DFT results

CaRh3Ge2 in P6/mmm by PET-MAD-S 1.6 (machine-learned potential) → shear modulus (VRH average) 82.99 GPa, Young's modulus (Voigt–Reuss–Hill average) 208.8 GPa, c11 229.9 GPa, c12 62.90 GPa, c13 106.6 GPa, c33 318.8 GPa
NbReSe₄, 2D sheet by LDA → calculated Eg^dir 1.367 eV